First-principles data

Crystal & Space group & System & lab value & Theory & Remark & Result \\
\hline
Hf3Si & Pm-3m & (111) surface, 9.7 Å film & - & r2SCAN+SOC & - & near-Fermi-level density of states (DOS, window half-width ≈ 0.2 eV) 0.953 states/eV per atom \\
Bi2Te3-type In$_2$Te$_3$ & R$\bar{3}$m & - & a = 4.27, c = 29.65 Å (tetradymite type, high-pressure phase) & r2SCAN+D3(BJ) & - & cell length a 4.267 Å; lattice constant c 29.34 Å \\
Heusler YAu$_2$In(110) surface & Fm$\bar{3}$m & 9.7 Å thick & - & LDA & doubtful: it includes the strain energy of another functional's geometry & surface energy per unit area 1.23 J/m2 \\
rhombohedral BaIr$_2$PdGa$_4$ intermetallic & R$\bar{3}$m & (11$\bar{2}$0) slab, 8.5 Å thick & - & HSE06 & doubtful: it includes the strain energy of another functional's geometry & surface energy per unit area 1.09 J/m2 \\
orthorhombic KSnH (potassium tin hydride) & Ama2 & (100) slab, 9.3 Å thick & - & sX-LDA & - & CBM depth below vacuum 2.93 eV \\
cubic Sr$_2$AlNbO$_6$ (strontium aluminum niobium oxide) & Fm$\bar{3}$m & sodium on the niobium site, 1 out of 4 & - & r2SCAN+rVV10 & - & calculated widest gap in the density of states around E$_F$ 3.077 eV; calculated energy gap between occupied and unoccupied states 0.000 eV \\
tetragonal ordered Mg$_3$In$_{0.75}$Ga$_{0.25}$ & P4/mmm & - & - & optB88-vdW & doubtful & near-Fermi-level density of states (DOS, window half-width ≈ 0.4 eV) 0.354 states/eV per atom \\
orthorhombic Ge1 La3 Se2 & Immm & neutral missing lanthanum atom (site 2 of 2), 30-atom supercell, referenced to the pure elements & - & HSE06 & doubtful: it includes the strain energy of another functional's geometry & ΔE$_f$ 3.83 eV \\
orthorhombic ordered FeCoPd$_2$As$_{0.5}$P$_{1.5}$ & Fmm2 & - & - & r2SCAN & - & formation energy per atom -0.40 eV/atom \\
monoclinic Al3 As1 Ga1 N2 Sb1 & Cm & - & - & r2SCAN & doubtful: it includes the strain energy of another functional's geometry & E$_{mix}$ (ref. GaAl$_3$N$_2$Sb$_2$ and GaAl$_3$N$_2$As$_2$, both Cmm2) 39.16 meV atom⁻¹ \\
tetragonal Ge1 S3 Sc4 & I4/mmm & - & - & HSE06 & - & calculated energy gap 0.00 eV \\
monoclinic Br1 O2 Sr1 Tl1(010) surface & P2$_1$/m & 8.7 Å thick & - & HSE03 & - & calculated energy gap 3.25 eV \\
orthorhombic BaTiO$_3$ (barium titanium oxide) & C222$_1$ & nickel on the titanium site (site 1 of 2), 1 out of 6 & - & PBEsol+DMFT & - & long-time d-shell moment in the paramagnet (maximum over sites) 0.000 μB; highest instantaneous on-site magnetic moment of the d electrons 1.200 μB \\
monoclinic Ba$_5$As$_2$ (barium arsenide) & C2/c & - & - & r2SCAN & - & near-Fermi-level density of states (DOS, window half-width ≈ 0.4 eV) 0.842 states/eV per atom \\
orthorhombic LiZnCl$_3$ (lithium zinc chloride) & Cmc2$_1$ & free-standing 2D crystal, 3-layer-thick film & - & LDA & - & ionization energy 7.91 eV \\
orthorhombic TaSn$_2$ intermetallic & Fddd & (100) slab, 4.2 Å thick & - & r2SCAN & - & surface energy per unit area 1.41 J/m2 \\
Pt5Cu6 & P1 & neutral B interstitial, 33-atom cell & - & r2SCAN & - & maximum change in position of a host atom 0.156 Å \\
MAX-phase Zr$_2$InN & - & aluminum on the indium site, 1 out of 8 & - & LDA & doubtful: it includes the strain energy of another functional's geometry & energy of substitution 0.15 eV \\
triclinic SrAu$_{10}$Zn$_2$ intermetallic & P$\bar{1}$ & neutral zinc-on-gold antisite (site 2 of 6), 26 atoms per supercell & - & r2SCAN & - & near-Fermi-level density of states (DOS, window half-width ≈ 0.4 eV) 0.267 states/eV per atom \\
monoclinic Br1 I2 Nb1 O1 & C2/m & neutral niobium-on-iodine antisite (1-fold site), 30 atoms per supercell & - & r2SCAN+rVV10 & - & mean radial displacement of the defect's first coordination shell (positive outward) -0.097 Å; maximum change in position of a host atom 2.080 Å \\
tetragonal Mg$_2$Pd$_9$In intermetallic & P4/mmm & neutral indium-on-palladium antisite (site 4 of 4), 24-atom supercell, referenced to the pure elements & - & LDA & doubtful: it includes the strain energy of another functional's geometry & ΔE$_f$ -1.24 eV \\
monoclinic ordered GeSe$_{0.75}$Te$_{0.25}$ & P2$_1$/m & free-standing 2D crystal, 2-layer-thick film & - & HSE06 & - & calculated energy gap 1.50 eV \\
hexagonal Zr$_3$SnTe$_8$ (zirconium tin telluride) & P6$_3$mc & neutral tin-on-tellurium antisite (site 4 of 4), 24-atom supercell, referenced to the pure elements & - & r2SCAN & doubtful: it includes the strain energy of another functional's geometry & ΔE$_f$ 1.34 eV \\
cubic ordered In$_{0.125}$Ga$_{0.75}$Al$_{0.125}$N & F$\bar{4}$3m & neutral aluminum-on-gallium antisite, 32 atoms per supercell & - & r2SCAN & - & calculated widest gap in the density of states around E$_F$ 1.938 eV; calculated energy gap between occupied and unoccupied states 1.938 eV \\
monoclinic ZnCdV$_2$O$_7$ (zinc cadmium vanadium oxide) & C2 & - & - & PET-OMAD-S (machine-learned potential) & - & volume 12.9 A^3/atom \\
MAX-phase Ta$_2$GaC & - & zinc on the tantalum site, 1 out of 16 & - & PBEsol & - & near-Fermi-level density of states (DOS, window half-width ≈ 0.4 eV) 0.329 states/eV per atom \\
orthorhombic MgPb$_2$S$_3$ (magnesium lead sulfide) & Immm & (001) slab, 12.2 Å thick & - & r2SCAN & - & surface energy per unit area 0.35 J/m2 \\
cubic ZrPtPdIn intermetallic & F$\bar{4}$3m & (110) slab, 6.9 Å thick & - & PBEsol & - & surface energy per unit area 1.46 J/m2 \\
MgCd2Zn2Se5 & R3m & (11-20) surface, 8.3 Å film & - & LDA & - & calculated energy gap 1.58 eV \\
delta-Al$_3$Ni$_2$ & - & bismuth on the nickel site, 1 out of 12 & - & HSE06 & - & energy of substitution 4.28 eV \\
trigonal Pd$_4$Cu$_3$Al$_2$ intermetallic & P$\bar{3}$m1 & (11$\bar{2}$0) slab, 8.4 Å thick & - & r2SCAN & - & surface energy per unit area 1.62 J/m2 \\
tetragonal ordered LaFeGe$_{0.5}$Si$_{0.5}$ & P4mm & gallium on the silicon site, 1 out of 4 & - & PBEsol & - & near-Fermi-level density of states (DOS, window half-width ≈ 0.4 eV) 0.959 states/eV per atom \\